Simulation summary

crystal  space group  theory  formation energy [eV/atom]
HfNb11  Cmmm  r2SCAN meta-GGA  0.02
BaCeO2I  Cmcm  r²SCAN+U  -3.12